zinc-blende GaAs in F-43m, As on Ga's site next to a vacancy of Ga, charge 0, spin 1/2, about C1 symmetry; PBEsol on HSE06 geometries (remark: probably depends on the cell's size); net spin on all the As atoms: 0.83 electrons; net spin on all the Ga atoms: 0.17 electrons